Crystal & Space group & Case & Method & Remark & Result \\
\hline
amorphous 1:2:1 indium-gallium-zinc oxide & - & Ga atom (bonded to 4 O; 3.09 Å from the defect) at interstitial H (charge -1; as a hydroxyl; nearest metals Ga at 2.4 Å, Zn at 2.6 Å, In at 3.0 Å, Ga at 3.1 Å and Ga at 3.5 Å) & r²SCAN & such values missed their lab check; a learned potential made the glass; it may ionize in a larger cell; metals trap two of the electrons, and in HSE06 such forms are almost never as stable as charge +1; the sign means little, as η is near 1 & ⁷¹Ga quadrupole coupling constant (C_Q) 16.4 MHz; electric-field-gradient (EFG) asymmetry η 0.94 \\
gaseous GaMe2(tBu) & - & name: (tert-butyl)dimethylgallium & binary-encounter-Bethe (BEB) theory on Hartree-Fock orbitals with an ωB97M-V threshold & this method missed its lab check & maximum total electron-impact ionization cross section 19.9 Å² \\
reactant complex of the gas-phase abstraction Rh(EtCp)(CO)2 + O → Rh(cyclo[C(CH2CH2)CHCHCHCH])(CO)2 + OH & - & triplet multiplicity & ωB97X-D3(BJ) & - & length of the C–H bond that is cleaved in the reaction 1.10 Å; carbon-hydrogen bond order from Mayer analysis for the bond that the reaction breaks 0.97; O-H internuclear distance for the bond formed in going from reactants to products 2.65 Å; Mayer bond order of the O–H bond formed in the reaction 0.00 \\
initially bare Ru(10-10), then modified (added O: 17.4 per nm²) & - & recoil ejection of O from the surface, kick along the outward normal to the O atom, which has 2 O-Ru bonds to the surface and is outermost, 0.92 nm² cell at 0 K & PBEsol on r²SCAN geometries & the same calculation in r2SCAN missed its lab check on differences between elements' cohesive energies & ΔE for removal of neutral O to infinity (all atoms frozen) 6.73 eV \\
diamond cubic silicon & - & C_i-Sb_Si associate, most favourable atomic arrangement for each defect charge & HSE06 & - & variation in defect formation energy with Fermi level at the top of the valence band, charge state -1, isotropic volume change of -1.5% 150 meV; variation in defect formation energy with Fermi level at the top of the valence band, charge state -1, isotropic volume change of +1.5% -148 meV; strain-induced change in formation energy of the defect in charge state -1 with the Fermi level at the valence band maximum, most favourable orientation, (001) biaxial strain of -2% -260 meV; formation energy at -1% strain under [110] uniaxial stress relative to the unstrained crystal, charge state -1, energetically most favourable orientation, Fermi level at the valence band maximum -144 meV; formation energy at +1% strain under [110] uniaxial stress relative to the unstrained crystal, charge state -1, energetically most favourable orientation, Fermi level at the valence band maximum -153 meV \\
7-cation-layer α-Al2O3(0001) slab (corundum, R-3c) in vacuum & - & clean 2×2 slab cell, 1 Ga replacing Al per 78 Å² cell, dopants in the surface cation layer, indices w.r.t. the 4.8 × 4.8 × 13.0 Å cell & r²SCAN on r²SCAN+rVV10 geometries & not checked against measurements & solution energy (taking up β-Ga2O3 and giving off corundum) -0.364 eV per Ga; change in vacuum-level offset upon doping (face nearer the dopants minus far face) -0.02 eV \\
AlH3(N(CH3)3)* decomposition to AlH3* and N(CH3)3* on the aluminum-terminated (100) surface of NiAl & - & - & RPBE//rev-vdW-DF2 & - & reaction barrier measured from the adsorbed reactant 0.79 eV; E_TS − E(gas-phase reactant) -1.15 eV \\
defect complex of an oxygen vacancy and an added hydrogen atom near the a-Hf0.5Zr0.5O2/a-SiO2 heterointerface & - & in the amorphous Hf0.5Zr0.5O2, 0.3 Å away from interface 1 & HSE06 & one site in one model; includes a wider rearrangement of the stack; its depth differs with its charge; not checked against measurements & E_b(H) at E_F = E_C of a-Hf0.5Zr0.5O2 (vs. free H atom, E_b > 0 means bound) 3.85 eV \\
monoclinic hafnium oxide & P21/c & Cu_i-Ba_Hf associate, charge +1, spin 1, about C1 symmetry, nucleus: O with 1 Cu at 1.93 Å and 3 Hf at 2.11 to 2.22 Å, 1.93 Å from the atom with the most spin & HSE06 & - & local p-channel spin population (PAW-sphere projection) 0.078 electrons \\
gas-phase dissociative electron attachment e⁻ + CrCp(NH2) → Cr(NH2) + Cp⁻ & - & - & B2GP-PLYP-D3(BJ)//ωB97X-D3(BJ) & not checked against measurements & thermochemical reaction threshold ΔE(0 K) 1.77 eV \\
addition reaction WOCl4 + H2S → W(OH)(SH)Cl4 in the gas phase & - & - & CCSD(T)//ωB97X-D3(BJ) & not checked against measurements; its basis overbinds saddles with such heavy atoms, so the barrier is probably too low & H(TS) − H(separated reactants) at 298 K on the singlet (S = 0) surface 112.9 kJ/mol \\
zinc blende GeSi & F-43m & point defect Au_Si, ordered alloy, lowest-energy configuration for each charge state & HSE06 & the spin is unsure; not checked against measurements & V_rel (q = 0) 5.2 Å^3; minimum dE_f/dε over defect orientations for biaxial tensile strain in the (001) plane, charge state 0 -149 meV/%; maximum dE_f/dε over defect orientations for biaxial tensile strain in the (001) plane, charge state 0 21 meV/%; minimum ∂E_form/∂ε over orientations, uniaxial tension along [110] with lateral relaxation, charge state 0 -115 meV/%; rate of change of the formation energy with uniaxial-stress tensile strain along [110], q = 0, highest value over orientations 10 meV/% \\
scandium-doped HfO2, antipolar orthorhombic phase (Pbca), 6.25% of cation sites doped, 1.56% of oxygen sites vacant as compensation & - & Hf30Sc2O63 SQS supercell, one configuration, matched to the polar phase's (111) plane at -3% biaxial strain, own lowest-energy orientation & r²SCAN+rVV10 & - & average Bader charge per Sc atom 2.10 e; average Bader charge per Hf atom 2.72 e; average Bader charge per O atom -1.36 e \\
pristine Mo(110) & - & band of the symmetric Mo-C stretch of CH2 bonded to C and two Mo (mixed with the skeletal bend at CH2 bonded to C and three Mo; one mode per cell) at the reacting site after the step Et* → CH2=CH2* + H* (earlier: Et is adsorbed alone), 1.1 nm² supercell & r²SCAN+rVV10 & not checked against measurements; the product may have lower forms & I_IR per cell (E ⊥ surface) 0.0 km/mol \\
the aqueous cleavage of the Si-H bond of SiH2(OH)-H by OH⁻ & - & 3 further explicit waters, etchant at 1 mol/L, associative path & LC-ωPBE-D3(BJ)/SMD//B3LYP-D4 & this method missed its lab check & activation free energy at 25 °C (largest rise from the reactants or any earlier minimum) 57.8 kJ/mol; log10 of the Eyring rate constant per bond (s⁻¹) at 25 °C and 1 M etchant 2.7 \\
α-cristobalite SiO2(101) with a single-silanol density of 4.9 nm⁻² & - & band of the O-H stretch of hydrogen-bonded OH bonded to Mo (one mode per cell) at the reacting site after the step O-MoCl3(OH)* + H2O → O-MoCl2(OH)2* + HCl (earlier: MoCl5 binds at O-H and loses Cl as HCl, then H2O replaces the grafted group's Cl with OH, releasing HCl), 1.6 nm² supercell & GGA-PBEsol & such values missed their lab check in r2SCAN+rVV10; the product may have lower forms & ω_harm 2653 cm^-1 \\
single N2 molecule + free-standing monolayer h-BN with a 4-atom pore (an N and its three first neighbours missing) and 6 rim atoms each terminated by one H & - & - & transition-state theory on HSE06-D3(BJ) on r²SCAN+rVV10 geometries & not checked against measurements; rough, by a factor of ten or more; no tunnelling & base-10 logarithm of the membrane-crossing rate per opening in s⁻¹ from the gas phase at 1 bar and 25 °C -21.2; base-10 logarithm of the membrane-crossing rate per opening in s⁻¹ from the gas phase at 1 bar and 400 °C -6.5 \\
second transition state in the aqueous oxidation of the Si-Si bond of Si(OH)3-SiH2PH2 (a cluster model of phosphorus-doped silicon) by H2O2 & - & 3 further explicit waters, etchant at 1 mol/L, multistep oxidation; at this point: H transfer & B3LYP-D4/C-PCM & - & r(Si–Si_leaving) 2.365 Å; magnitude of the unstable-mode frequency 544 cm^-1 \\
near-interface Si dangling bond with three Si back-bonds at HfSiO4/Si(001) & - & 0.6 Å into the Si from interface 1, the upper (001) face of Si against HfSiO4, total charge 0, reaction: Si-H + HCl → Si-Cl + H2 & RPBE & one path at one site in one model; not checked against measurements & IS energy vs. isolated neutral passivated site + HCl(g) 1.65 eV; transition-state energy E_TS referenced to the isolated neutral passivated dangling bond and HCl(g) 1.97 eV; product-state energy referenced to the isolated neutral passivated defect and gaseous HCl 0.81 eV; total-energy change from separated reactants to separated products 0.36 eV \\
Ni(NO)* ⟶ Ni* + NO* dissociation on the Al-terminated (10-11) facet of Ni2Al3 & - & - & harmonic transition-state theory on RPBE//rev-vdW-DF2 & - & log10 of the backward rate constant in site⁻¹ s⁻¹ at 300 °C and unit coverages 2.0 \\
gas-phase dissociation PGMEA → CH3OCH2C(CH3)OC(O)CH3 + H & - & parent molecule: 1-methoxy-2-propyl acetate & CCSD(T)//ωB97X-D3(BJ) & not checked against measurements & BDE at 0 K 4.23 eV \\
sphalerite-type cadmium telluride & - & point defect Cl_Te, most favourable atomic arrangement for each defect charge & HSE06 & it may have changed its form; not checked against measurements & variation in defect formation energy with Fermi level at the top of the valence band, charge state +1, isotropic volume change of +1.5% -28 meV; formation energy at -1% strain under [110] uniaxial stress relative to the unstrained crystal, charge state +1, energetically most favourable orientation, Fermi level at the valence band maximum 26 meV; formation energy at +1% strain under [110] uniaxial stress relative to the unstrained crystal, charge state +1, energetically most favourable orientation, Fermi level at the valence band maximum 2 meV \\
β-Si3N4 & P63/m & Al on Si's site next to Ti on Si's site, charge 0, spin 1/2, about C1 symmetry, nucleus: Ti with 4 N at 1.83 to 1.89 Å, part of the defect, 4.48 Å from the atom with the most spin & DD-PBE0 on HSE06 geometries & - & Voronoi spin population of the atom -0.001 electrons \\
subsurface O migration toward the (111) surface of Pd & - & 5.0 oxygen adatoms per square nanometer (3 per cell), all left on the surface but the most weakly bound, which reaches its best buried site no deeper than 2.15 Å from its best site 2.15 to 4.3 Å down & r²SCAN+rVV10 + harmonic transition-state theory on rescaled rev-vdW-DF2 geometries and vibrations & not checked against measurements & log₁₀(k/s⁻¹) at 200 °C 2.0; log₁₀(k/s⁻¹) at 300 °C 3.9; log₁₀(k/s⁻¹) at 400 °C 5.2 \\
Al2O3 on GaN(0001) & - & Ga atom (bonded to 2 O at 1.87 to 2.07 Å and 2 N at 1.96 to 1.97 Å; 2.6 Å from the defect's centre; 0.5 Å into the GaN from the interface at the Ga face (0001) of GaN) at an N vacancy with added 2 F (charge +1; 1.1 Å into the GaN from the interface at the Ga face (0001) of GaN) in a stack & HSE06 ΔSCF & atoms' shifts narrowly missed their lab check; one small model of the interface; the glass has partly ordered; includes a wider rearrangement of the stack & defect-induced shift in the Ga 2p binding energy of the same atom 0.78 eV \\
diffusion of the pair of substitutional B and a vacancy on Si sites along the (110) twin boundary in MnP-type NiSi & - & - & r²SCAN & not checked against measurements; a path might leave an antisite behind & migration barrier along [001] 1.35 eV; migration barrier along [1-10] 1.35 eV; migration barrier along the easiest direction, referenced to bulk 0.48 eV; migration barrier in the easiest direction minus the bulk's, plus the segregation energy -0.53 eV \\
single cobalt adatom on copper (110) subjected to 3% in-plane biaxial compression & - & - & transition-state theory on r²SCAN+rVV10 & not checked against measurements & Γ_hop per path in the second easiest direction at 25 °C 7.6e-11 s⁻¹; Γ_hop per path in the second easiest direction at 100 °C 2.9e-06 s⁻¹; Γ_hop per path in the second easiest direction at 250 °C 0.49 s⁻¹; Γ_hop per path in the second easiest direction at 400 °C 380 s⁻¹ \\
RhCl(CO)2 on Al-precovered Rh(111) (11.9 Al/nm²) & - & 1.01 nm² surface supercell & rev-vdW-DF2 & a bond is so stretched that an adsorbate may be little more than its pieces; an adsorbed state may be short-lived; it may split as it lands; the search may have missed a lower arrangement of the layer & total net Bader charge summed over the adsorbate atoms -2.22 e; adsorbate-induced work function change 0.39 eV; harmonic ν_max of the adsorbate 2007 cm^-1 \\
amorphous 1:4:1 indium-gallium-zinc oxide & - & O atom (bonded to 1 In and 2 Ga; 3.01 Å from the defect) at an O vacancy holding two H (charge +2; as one H on metal and a hydroxyl; the missing O was bonded to 1 In, 1 Ga and 1 Zn; nearest metals Ga at 2.0 Å, In at 2.2 Å, Zn at 2.2 Å, Ga at 3.2 Å and Ga at 3.8 Å) & HSE06 on r²SCAN geometries & such values missed their lab check; a learned potential made the glass & NQCC C_Q for ¹⁷O 5.37 MHz \\
amorphous InGaZnO4 of low density (5.24 g/cm³) & - & Ga atom (bonded to 4 O; 3.68 Å from the defect) at an O vacancy with one H 4.2 Å away (charge -1; as H on metal; the missing O was bonded to 2 In and 1 Zn; the metals nearest to the vacant site are In at 1.6 Å, In at 1.8 Å, Zn at 2.2 Å, Zn at 2.6 Å and In at 3.4 Å) & HSE06 on r²SCAN geometries & such values missed their lab check; a learned potential made the glass; metals trap two of the electrons, and in HSE06 such forms are almost never as stable as charge +1; the sign means little, as η is near 1 & ⁷¹Ga quadrupole coupling constant (C_Q) -7.8 MHz \\
interstitial H near the interface of Al2O3 on cation-terminated In0.5Ga0.5As(001) & - & 0.6 Å into the amorphous Al2O3 from interface 1, the upper cation-terminated (001) face of In0.5Ga0.5As against Al2O3, bonded to 1 O at charge +1, bonded to 1 O at charge -1, Fermi level at the VBM of In0.5Ga0.5As, against H2 molecules & HISS & one site in one model; includes a wider rearrangement of the stack; the H stays a proton, with its electrons on the stack's own atoms; not checked against measurements & formation energy (q = -1) 1.96 eV \\
rock salt magnesium oxide & - & point defect As_i, 1E20 defects/cc, defect charge -1, free-carrier scattering off & r²SCAN + T-matrix and Boltzmann transport & this method missed its lab check on dopants that give free carriers; the defect's scattering is probably a little low & lattice thermal conductivity κ_L at 200 K 36.6 W/(m K); lattice thermal conductivity κ_L at 400 K 23.5 W/(m K); lattice thermal conductivity κ_L at 600 K 16.9 W/(m K) \\